DFT results

r²SCAN ΔSCF on r²SCAN+rVV10 geometries predicts that a surface Co atom (bonded to 9 Co, and to As of the adsorbate; 0.1 Å above the adsorbate-free surface's top heavy atom) beside intact adsorbed AsH3 on pristine cobalt (0001) substrate (coverage = 1.19/nm2) (remark: its lab check passed, but had no case like this; its calibration, in a metal, may not carry over; at best metastable, as a reacted form is lower; about the mean of a spin-split line) has a core-level Co 2p3/2 binding energy (from the Fermi level, calibrated to one measured line) of 778.38 eV.

RPBE ΔSCF on r²SCAN+rVV10 geometries gives a surface Co atom (bonded to 7 Si, and to W of the adsorbate; 0.3 Å below the adsorbate-free surface's top heavy atom) beside reacted WCl6 (split into Cl5W (on Co and Si) and Cl (on Si)) on bare CoSi2(111), ending in a Si-Co-Si trilayer (coverage 0.91 per nm²) (remark: its lab check passed, but had no case like this; its calibration, in a metal, may not carry over; other products may be lower) a core-level Co 2p3/2 binding energy (from the Fermi level, calibrated to one measured line) of 778.88 eV.